{"formula": "reaction TaCl5* + Si* → TaCl4* + SiCl* on Si-terminated TaSi2(10-12)", "xc": "RPBE//rev-vdW-DF2", "remark": "the barrier may be far too high, as the path may not begin at the reactant's lowest pose", "activation barrier from the separately adsorbed reactants [eV]": 1.01}
{"formula": "acac(ads) + CH3CH2OH(ads) → Hacac(ads) + CH3CH2O(ads) on Co(0001)", "case": "Hacac: acetylacetone (enol), acac: acetylacetonate", "xc": "r2SCAN+rVV10//rev-vdW-DF2", "remark": "the same calculation in rev-vdW-DF2 missed its lab check", "activation barrier from the separately adsorbed reactants [eV]": 0.19}
{"formula": "the reaction RhF6* + BH2* → RhF5* + BH2F* on Rh(111)", "xc": "r2SCAN+rVV10//rev-vdW-DF2", "remark": "the same calculation in rev-vdW-DF2 missed its lab check; the energy of spin polarization is rev-vdW-DF2's; the slab's lower magnetic state isn't used; further bonds break past the saddle", "activation barrier from the separately adsorbed reactants [eV]": 0.42}
{"formula": "O*-assisted transformation of Mo(acac)3* into Mo(CH3C(O)CC(CH3)O)(acac)2* and OH* on Mo(110)", "case": "acac: acetylacetonate", "xc": "r2SCAN+rVV10//rev-vdW-DF2", "remark": "the same calculation in rev-vdW-DF2 missed its lab check; the barrier may be too low, as DFT didn't follow the whole path", "activation barrier from the separately adsorbed reactants [eV]": 1.79}
{"formula": "elementary step MoF6(ads) + H(ads) → MoF5(ads) + HF(ads) on the Si-terminated (110) surface of Mo3Si", "xc": "r2SCAN+rVV10//rev-vdW-DF2", "remark": "the same calculation in rev-vdW-DF2 missed its lab check", "activation barrier from the separately adsorbed reactants [eV]": 1.77}
{"formula": "formation of C* and OH* from CH* and O* on the Ru(10-11) facet", "xc": "r2SCAN+rVV10//rev-vdW-DF2", "remark": "the same calculation in rev-vdW-DF2 missed its lab check", "activation barrier from the separately adsorbed reactants [eV]": 1.95}
{"formula": "the reaction Ti(N(CH3)2)2(CH3)Cl* + H* → Ti(N(CH3)2)2Cl* + CH4* on Al-terminated γ-TiAl(110)", "xc": "rev-vdW-DF2", "remark": "this method missed its lab check", "activation barrier from the separately adsorbed reactants [eV]": 1.30}
{"formula": "reaction of a surface-bound acac ligand with one O adatom yielding surface-bound CH3C(O)CC(CH3)O and OH on the (211) face of Ir", "case": "acac: acetylacetonate", "xc": "r2SCAN+rVV10//rev-vdW-DF2", "remark": "the same calculation in rev-vdW-DF2 missed its lab check; a much lower path may exist", "activation barrier from the separately adsorbed reactants [eV]": 2.01}
{"formula": "reaction Ru(acac)3* + H* → Ru(acac)2* + Hacac* on Al-terminated RuAl(100)", "case": "Hacac: acetylacetone (enol), acac: acetylacetonate", "xc": "RPBE//rev-vdW-DF2", "remark": "the path may rise further; only an estimate, as no saddle converged", "activation barrier from the separately adsorbed reactants [eV]": 0.23}
{"formula": "MoO2Br2* + Si* → MoO2Br* + SiBr* on Si-terminated tetragonal MoSi2(112)", "xc": "optB88-vdW//rev-vdW-DF2", "remark": "the same calculation in rev-vdW-DF2 missed its lab check", "activation barrier from the separately adsorbed reactants [eV]": 0.90}
{"formula": "step in which adsorbed Ti(NH2)Br and adsorbed H react to give adsorbed Ti(NH2) and adsorbed HBr on N/Ti-terminated TiN(100)", "xc": "r2SCAN+rVV10//rev-vdW-DF2", "remark": "the same calculation in rev-vdW-DF2 missed its lab check; freeing the products takes more than this barrier; a lower minimum lies just before the saddle; a reactant or product has no intact minimum", "activation barrier from the separately adsorbed reactants [eV]": 3.08}
{"formula": "step in which adsorbed NH3 and adsorbed I react to give adsorbed NH2 and adsorbed HI on Al/Rh-terminated RhAl(110)", "xc": "RPBE//rev-vdW-DF2", "activation barrier from the separately adsorbed reactants [eV]": 1.90}